First-principles data

Compound	System	Theory	Remark	Relative energy (AcBbA BcCaB stacking taken as zero) [meV per unit cell]	Vertical distance between the nearest atomic planes of adjacent layers [Å]
a bilayer of α-In2Se3-type In2S3 (fourfold side down) on α-In2Se3-type In2S3 (fourfold side up) midway between AcBbA BcCaB and AcBbA CaAbC stacking	at -4% biaxial strain, sites lettered from the bottom, anions in capitals	r²SCAN+rVV10	not checked against measurements; a layer's own planes slip at some shifts, so it may keep its form only by symmetry	15.07	3.200